gaseous RuCpCl(CO) (name: carbonylchloro(cyclopentadienyl)ruthenium) was studied in ωB97M-V//ωB97X-D3(BJ), where its energy change on structural relaxation of the cation after vertical ionization equals -0.30 eV and its anion relaxation energy (E$_{relaxed}$ − E$_{neutral}$ geometry) equals -0.32 eV.
Within HSE06-D3(BJ)//r2SCAN+rVV10, the reaction O-H* + Ir(acac)3 → O-Ir(acac)2* + Hacac (Ir(acac)3 = tris(acetylacetonato)iridium) at a full inhibitor layer of (dimethylamino)trimethylsilane (bound by SiMe3(NMe2) + H* → SiC3H9* + C2H7N; 2.8 per nm²), less one molecule per cell, on a-SiO$_2$ slab with 4.1 surface OH per nm² (supercell area of 1.45 nm²) (remark: not checked against measurements; from a constrained structure, not a true saddle; one patch of a glass that a learned potential made; the slab has a lower form; the top may be a constrained point on the way into the layer) is found to have an E$_{TS}$ relative to the separated reactants of 1.30 eV.
Within HSE06 on r2SCAN geometries, an O atom (neighbours Ga at 1.85 Å (which has 4 O), Ga at 1.87 Å (4 O), Zn at 2.02 Å (5 O); 2.61 Å from the defect) at interstitial H (charge 0; as H on metal; nearest metals Zn at 1.8 Å, Ga at 2.8 Å, Zn at 2.9 Å, Zn at 3.0 Å and Zn at 3.2 Å) in amorphous In-Ga-Zn oxide (In:Ga:Zn = 1:3:6) (remark: a learned potential made the glass; the structure isn't a minimum in HSE06; this form is never the stable one in HSE06) is found to have an A$_{iso}$(¹⁷O) of -27.1 MHz, a smallest-magnitude principal value of the ¹⁷O hyperfine tensor of -18.9 MHz, a ¹⁷O hyperfine principal value (intermediate in magnitude) of -19.0 MHz and a principal ¹⁷O hyperfine coupling constant of largest magnitude of -43.5 MHz.
Within r2SCAN + T-matrix and Boltzmann transport, Mg$_\text{i}$ in C (carbon) (space group Fd$\bar{3}$m) (neutral, defect concentration 1 × 10²⁰ cm⁻³) (remark: this method missed its lab check) is found to have a relative lowering of the 300 K lattice thermal conductivity of 80 % and a defect contribution to the thermal resistivity at room temperature of 1.7 m K/kW.
the gas-phase dissociation CF3C≡CF → CF3 + C2F (parent molecule: tetrafluoropropyne) was studied in ωB97M-V//ωB97X-D3(BJ) (remark: not checked against measurements), where its bond dissociation energy (BDE) at 0 K equals 5.36 eV.
Within RPA+rSE@PBEsol//r2SCAN+rVV10, acetylacetone (enol) adsorbed on fluorinated α-Al2O3(0001), with 15.3 bridging F per nm² (associative (non-dissociative) adsorption at 0.73 nm⁻²) (remark: not checked against measurements) is found to have an energy of adsorption, negative when adsorption is favorable of -0.39 eV.
Mo(CO)6 adsorbed on bare TiN(100) (coverage 0.86 per nm², intact) was studied in vdW-DF2, where its minimum C-Ti distance between adsorbate C and surface Ti equals 2.21 angstrom.
Zn on Si's site next to interstitial C in diamond cubic Si (space group Fd-3m) (charge -1, spin 1/2, about C2v symmetry, nucleus: Si with 4 Si at 2.36 to 2.37 Å, 4.99 Å from the atom with the most spin, mean of 4 alike) was studied in HSE06 (remark: a lower, rearranged state exists; the isotropic part lacks core polarization), where its ²⁹Si A-tensor principal component of least magnitude equals -7.85 MHz, its median-magnitude eigenvalue of A(²⁹Si) equals -8.02 MHz and its largest-magnitude principal value of the ²⁹Si hyperfine tensor equals -8.57 MHz.
gaseous AlPhCl (name: chloro(phenyl)aluminium) was studied in ωB97X-D3(BJ), where its r(Al-C) (center to ligand) equals 1.952 angstrom, its d(Al–Cl) equals 2.117 angstrom and its carbon–aluminum–chlorine angle equals 115 °.
Within PBE0-D3(BJ)//ωB97X-D3(BJ), gaseous Ta(NtBu)(OH)2 (name: (tert-butylimido)dihydroxotantalum) (remark: not checked against measurements) is found to have an IE_v of 7.44 eV, an ionization energy (adiabatic) of 6.84 eV, a vertical electron affinity of 0.68 eV, an adiabatic electron affinity E$_{ea}$ of 0.78 eV and a vertical detachment energy of the anion of 0.85 eV.
Mo$_\text{i}$ in B-tantalum(V) oxide (space group C2/c) was studied in DD-RSH-CAM, where its minimum Mo–O interatomic distance in charge state 0 equals 2.10 angstrom.
Within r2SCAN-D4//ωB97X-D3(BJ), the gas-phase ion-pair formation e⁻ + SnEt2Cl2 → SnEtCl2⁻ + C2H5⁺ + e⁻ (remark: not checked against measurements) is found to have a thermochemical onset at 0 K of 7.72 eV.
the gas-phase dissociation SnHMe3 → SnHMe2 + CH3 was studied in r2SCAN-D4//ωB97X-D3(BJ) (remark: not checked against measurements), where its bond dissociation energy (BDE) at 0 K equals 2.68 eV.
The reaction H2(g) + Cl* → H* + HCl(g) (exchange with a surface group; the molecule's H atom bonds to the surface group's Cl atom, and the rest of the molecule stays on the surface) at a surface Ga atom on otherwise clean GaN(11$\bar{2}$0) surface (neighbouring N atom carrying H, lateral cell area 1.14 nm²) was studied in RPBE//r2SCAN+rVV10 (remark: not checked against measurements), where its E$_{ads}$ before reaction (negative = bound) equals 0.08 eV, its E(separated products) − E(separated reactants) equals 0.89 eV, its reaction energy from separated reactants to adsorbed products, before desorption equals 0.75 eV and its ΔE$_{des}$ of the gaseous product equals 0.14 eV.
Within r2SCAN, the F-for-O substitution in amorphous In-Ga oxide with 3 In to every 1 Ga (O site originally coordinated by Ga (1.95 Å) and three In (2.14, 2.26, 2.45 Å), E$_F$ at the CBM, referenced to ½F$_2$ and ½O$_2$) (remark: a learned potential made the glass; not checked against measurements; one site in one model) is found to have a charged-state formation energy (q = +1) of -1.31 eV.
Within DD-PBE0, one H atom captured in an O vacancy in a-InSnZnO_x (In:Sn:Zn = 3:1:2) (remark: a learned potential made the glass; not checked against measurements; some of its traps are shallow in r2SCAN, and may ionise in a larger cell) is found to have a standard deviation of the (+1/-1) charge transition level over sites of 0.37 eV and a transition energy E(+1/-1), standard deviation over sites, after any downhill jump in each charge state of 0.33 eV.
a single H substituting for one O in amorphous Ga–Zn oxide of composition Ga:Zn = 1:2 (averaged over 4 sites with neighbourhood 2 Ga + 1 Zn) was studied in HSE06 (remark: a learned potential made the glass; not checked against measurements), where its reaction energy of H$_2$ gas with the vacancy to fill it, per H atom, charge 0 empty and +1 filled, Fermi level at the conduction band edge (CBM), negative if favorable equals -0.07 eV and its reaction energy of H$_2$ gas with the vacancy to fill it, per H atom, charge +2 empty and +1 filled, Fermi level at the conduction band edge (CBM), negative if favorable equals -1.04 eV.
an adlayer of NH on Si-terminated TaSi2(10-12) (1.53 nm² cell) was studied in RPBE//rev-vdW-DF2 (remark: not checked against measurements; the surface itself rearranges), where its E$_{form}$ per adsorbate (mean, 2.0 nm⁻², reference states NH$_3$(g), H$_2$(g)) equals -0.50 eV, its E$_{form}$ per adsorbate (mean, 3.9 nm⁻², reference states NH$_3$(g), H$_2$(g)) equals -0.39 eV, its E$_{form}$ per adsorbate (mean, 5.9 nm⁻², reference states NH$_3$(g), H$_2$(g)) equals -0.28 eV, its E$_{form}$ per adsorbate (mean, 9.8 nm⁻², reference states NH$_3$(g), H$_2$(g)) equals -0.11 eV, its E$_{form}$ per adsorbate (mean, 11.8 nm⁻², reference states NH$_3$(g), H$_2$(g)) equals -0.08 eV and its E$_{form}$ per adsorbate (mean, 13.8 nm⁻², reference states NH$_3$(g), H$_2$(g)) equals 0.00 eV.
The reaction Si-CH3 + H2 → Si-H + CH4 of one molecule with one Si-CH3 bond in low-k organosilicate glass (SiCOH) with a 1:3 CH3:Si ratio (Si$_{30}$C$_{10}$O$_{55}$H$_{30}$ supercell) (single site chosen for a low-energy product: bond length 1.83 Å, Si under attack with 3 O and 1 C neighbors, departing C with 3 H and 1 Si neighbors and angles to the bond of 110°, 111° and 112°) was studied in PBE0-D3(BJ) on r2SCAN+rVV10 geometries (remark: barely checked against measurements; the glass is a bond-switching model; other bonds change too; probably about 0.2 eV too low, to judge by coupled cluster on molecules), where its barrier height ΔE‡ relative to the infinitely separated molecule and glass equals 2.77 eV and its transition-state energy above the molecule's lowest state beside the bond equals 2.57 eV.
Within rev-vdW-DF2, Al(N(CH$_3$)$_3$)(ads) → Al(ads) + N(CH$_3$)$_3$(ads) on Ir(111) (remark: this method puts whole depositions too far uphill) is found to have a Δ$_r$E for separately adsorbed species of 0.43 eV.
perovskite SrTiO3 with 4 Ba for Sr in 8 formula units (one quasi-random cell, (001) film at +2% biaxial strain, space group Ama2, pseudocubic axes a ≤ b) was studied in PBEsol (remark: not checked against measurements; for one orientation of the dopants), where its lattice parameter a equals 4.020 angstrom, its b-axis lattice constant equals 4.020 angstrom, its c equals 3.876 angstrom, its V$_{cell}$/Z equals 62.64 Å^3 and its average cation–anion–cation bond angle between linked octahedra equals 171.2 °.
the pre-reaction adduct of MoO$_2$Br$_2$ and Si(NH$_2$)(OSiH$_3$)$_3$ on the gas-phase pathway to MoO(NHSi(OSiH$_3$)$_3$)(OH)Br$_2$ (singlet; second reactant: a molecular model of an amino group on oxide; surface modeled: silicon oxynitride) was studied in ωB97X-D3(BJ), where its entropy relative to the separated reactants at 298 K and 1 bar equals -241.6 J/(mol K), its internuclear distance R(Mo–O) of the additional bond between the two reactant fragments equals 2.45 angstrom, its Mayer bond order of the additional Mo–O bond between the two reactants equals 0.15 and its sum of Hirshfeld charges on the atoms of the first reactant equals -0.14 e.
one Hf atom on free-standing graphene with a divacancy was studied in HSE06+rVV10 on r2SCAN+rVV10 geometries (remark: not checked against measurements; leaving the opening costs more), where its through-sheet diffusion barrier from where the atom lands equals 2.11 eV.
An F atom (in C4F6; bonded to C; F-C 1.34 Å; one of 2 alike) of reacted octafluorocyclobutane (split into C4F6 (on Ta) and 2 × F (on Ta)) on adsorbate-free cubic-phase TaN(100) with structural distortion (0.65 nm⁻² coverage) was studied in r2SCAN ΔSCF on r2SCAN+rVV10 geometries (remark: not checked against measurements; the thin slab distorts; the surface is metastable, as it has a lower form; the slab is probably too thin, so it may be 0.4 eV off; other products may be lower), where its chemical shift of the fluorine 1s binding energy relative to fluorine bonded to carbon in C$_4$F$_8$ vapour, corrected by adding the work function of the adsorbate-free surface equals -2.53 eV, its initial-state part of BE(F 1s) + Φ(adsorbate-free surface) − BE(1s of C-bonded F in C$_4$F$_8$ gas) equals -0.22 eV and its F 1s core-level shift minus its initial-state part, both relative to F bonded to C in gas-phase C$_4$F$_8$ and with the adsorbate-free surface work function added equals -2.31 eV.
The reaction AsH2C(CH3)3(g) → AsHC(CH3)3* + H* (dissociative adsorption; AsHC(CH3)3 goes to the In atom and H to the P atom) at the two atoms of one dimer (bare In and bare P) on clean InP(001)-2×4 with mixed dimers (2.77 nm² cell) was studied in RPBE//r2SCAN+rVV10 (remark: r2SCAN+rVV10 missed its lab check on barriers), where its activation energy with respect to the adsorbed reactant equals 0.54 eV, its E$_{TS}$ relative to separated reactants equals 0.59 eV, its ΔE‡_rev equals 1.07 eV and its overall reaction barrier, maximum energy rise from any state to a subsequent state equals 0.59 eV.
An O atom (neighbours Ga at 1.86 Å (which has 4 O), Ga at 1.88 Å (4 O), In at 2.08 Å (5 O); 1.87 Å from the defect) at an O vacancy (charge +2; the missing O was bonded to 3 In and 1 Ga; nearest metals Ga at 2.1 Å, In at 2.4 Å, In at 2.6 Å, Ga at 3.2 Å and In at 3.3 Å) in amorphous ternary oxide containing indium and gallium in a mole ratio of 2 to 1 was studied in HSE06 on r2SCAN geometries (remark: such values missed their lab check; a learned potential made the glass), where its C_Q (e²qQ/h) of ¹⁷O equals 6.23 MHz and its quadrupolar asymmetry parameter η$_Q$ equals 0.13.
gaseous Si(nPr)F2 (name: difluoro(propyl)silicon) was studied in binary-encounter-Bethe (BEB) theory on Hartree-Fock orbitals with an ωB97M-V threshold (remark: not checked against measurements), where its total ionisation cross section σ$_{ion}$ for 10 eV electrons equals 0.179 Å², its total ionisation cross section σ$_{ion}$ for 12 eV electrons equals 0.393 Å², its total ionisation cross section σ$_{ion}$ for 15 eV electrons equals 1.04 Å², its total ionisation cross section σ$_{ion}$ for 20 eV electrons equals 3.14 Å², its total ionisation cross section σ$_{ion}$ for 30 eV electrons equals 7.09 Å² and its total ionisation cross section σ$_{ion}$ for 50 eV electrons equals 10.8 Å².
the reaction 1/2 [CoCl2]2(g) + 2 AlI3(g) → Co(s) + 2 AlClI2(g) + I2(g) was studied in r2SCAN+rVV10//rev-vdW-DF2 (remark: this method missed its lab check, putting depositions too far uphill), where its electronic reaction energy ΔE$_r$ equals -0.27 eV, its Gibbs free energy change at 200 °C for gaseous reactants and products each at 1 bar equals -0.48 eV, its Gibbs free energy change at 300 °C for gaseous reactants and products each at 1 bar equals -0.52 eV and its Gibbs free energy change at 400 °C for gaseous reactants and products each at 1 bar equals -0.56 eV.
C at the Σ27 (115)[1-10] symmetric tilt grain boundary in fcc Cu (interstitial impurity, 1.0 impurity atoms per nm²) was studied in PBEsol + Landauer transport (remark: the same calculation in r2SCAN missed its lab check on pure metals' clean boundaries; may depend on the cell's size; may not be converged; the boundary changed form in its last relaxation), where its solute-induced increase in specific grain boundary resistance equals 0.112 fΩ m², its specific resistance equals 0.234 fΩ m², its mean electron reflectivity equals 20.9 % and its Landauer–Büttiker conductance per unit area equals 0.8956 ×10¹⁵ S/m².
A Si atom (bonded to 4 O at 1.61 to 1.64 Å; 5.1 Å into the amorphous SiO2 from the interface) in a stack of a-SiO$_2$/β-Ga$_2$O$_3$($\bar{2}$01) was studied in HSE06 ΔSCF (remark: atoms' shifts narrowly missed their lab check; one small model of the interface; the frozen core made Si's shifts 12% too large in test molecules), where its silicon 2p binding energy minus its average over the interior of the amorphous SiO$_2$ layer equals 0.05 eV.
Within PBEsol, H migration by the interstitial mechanism in rutile SnO2 (space group P42/mnm) (path: the lowest for long-range travel along one line, charge +1) (remark: not checked against measurements) is found to have a lowest principal value of the elastic dipole difference, saddle point minus orientation-averaged ground state (positive = expansive) of -3.8 eV, a middle eigenvalue of ΔP = P$_{saddle}$ − ⟨P$_{ground}$ state⟩, with ⟨ ⟩ the average over orientations (positive for lattice expansion) of -0.8 eV and a maximum eigenvalue of the elastic dipole difference P$_{saddle}$ − ⟨P$_{gs}$⟩, with ⟨ ⟩ the average over orientations (positive = expansive) of 2.6 eV.
the formation of [Zr(C$_5$H$_7$O$_2$)(OH)$_3$(H$_2$O)] from [Zr(OH)$_4$(H$_2$O)$_2$] and C$_5$H$_8$O$_2$ in aqueous solution with release of 2 H$_2$O (ligand, in any protonation state: acetylacetonate) was studied in r2SCAN-D4/SMD//B3LYP-D4 with 12 explicit outer waters (remark: not checked against measurements, and ωB97M-V/SMD's mean absolute error on binding constants is 1.8 log units), where its logarithmic equilibrium constant log K at 25 °C equals 9.2.